With r2SCAN+rVV10, we obtain for Mg₄TeSe₃ (Pmn2₁, #31) a net magnetization of 0.00 Bohr magnetons per atom.

With r²SCAN, we obtain for ZrOsP (Pnma, #62) a net magnetization of 0.00 Bohr magnetons per atom.

With r²SCAN, we obtain for Li₂CdTiO₄ (P4₁22, #91) a net magnetization of 0.00 Bohr magnetons per atom.

With r²SCAN, we obtain for RbPrTe₄ (P4/nbm, #125) (remark: 4f moments left out) a net magnetization of 0.00 Bohr magnetons per atom.

Calculations on YCu₆Al₆ (Immm, #71) with r²SCAN yield a net magnetization of 0.00 Bohr magnetons per atom.

With r2SCAN+U, we obtain for Mn2GaTaO6 (R3) a net magnetization of 0.00 Bohr magnetons per atom.

Calculations on Ag3In(PO4)2 (C2/m) with r²SCAN yield a net magnetization of 0.00 Bohr magnetons per atom.

Calculations on MgCdBr₄ (R3̄m, #166) with HSEsol yield a net magnetization of 0.00 Bohr magnetons per atom.

With r²SCAN, we obtain for potassium telluride (Fm3̄m, #225) a net magnetization of 0.00 Bohr magnetons per atom.

Calculations on germanium difluoride (P2₁2₁2₁, #19) with r2SCAN+rVV10 yield a net magnetization of 0.00 Bohr magnetons per atom.

With r²SCAN, we obtain for Ru₂Pt₃ (R3̄m, #166) a net magnetization of 0.00 Bohr magnetons per atom.

Calculations on Nb₄AgC₂ (Cmcm, #63) with r²SCAN yield a net magnetization of 0.00 Bohr magnetons per atom.

With r²SCAN, we obtain for NaIrO₂ (R3̄m, #166) a net magnetization of 0.00 Bohr magnetons per atom.

Calculations on RbAg₂In₃ (Cmcm, #63) with r²SCAN yield a net magnetization of 0.00 Bohr magnetons per atom.

Calculations on Pt₃TlAs (P4mm, #99) with r2SCAN+rVV10 yield a net magnetization of 0.00 Bohr magnetons per atom.

With HSE06+D3, we obtain for wurtzite CdS (P63mc) a net magnetization of 0.00 Bohr magnetons per atom.

Calculations on Sc₃Bi₂S (Immm, #71) with r²SCAN yield a net magnetization of 0.00 Bohr magnetons per atom.

Calculations on Sc2SnO5 (Cmcm) with r²SCAN yield a net magnetization of 0.00 Bohr magnetons per atom.

Calculations on Zn₄Sn₃RuP₁₆O₄₈ (P1, #1) with r²SCAN yield a net magnetization of 0.00 Bohr magnetons per atom.

With r²SCAN, we obtain for Rh₇B₃ (P6₃mc, #186) a net magnetization of 0.00 Bohr magnetons per atom.

Calculations on Ag₃PbS₄ (I4̄2m, #121) with r2SCAN+rVV10 yield a net magnetization of 0.00 Bohr magnetons per atom.

With r²SCAN, we obtain for La₂Al₇ (C2/m, #12) a net magnetization of 0.00 Bohr magnetons per atom.

With r2SCAN+rVV10, we obtain for SrAg (P6₃/mmc, #194) a net magnetization of 0.00 Bohr magnetons per atom.

Calculations on GeSb₂S₄ (R3m, #160) with vdW-DF-cx yield a net magnetization of 0.00 Bohr magnetons per atom.